DFT (r2SCAN) gives an interstitial H defect in the near-interface region of an amorphous Al2O3/bixbyite In2O3(001) stack (0.9 Å into the bixbyite In2O3 from interface 1, bonded to 1 O at charge +1, bonded to 1 Al + 1 In at charge -1) (remark: one site in one model; a metastable level in HSE06; the same calculation in HSE06 missed its lab check) an ε(0/-1) above EV of bixbyite In2O3 of 1.25 eV.